First-principles data

cesium copper silver oxide (Cs4CuAg3O4) (space group Fmm2) was studied in hybrid DFT (HSE06), where its bulk modulus B_0 equals 23 GPa.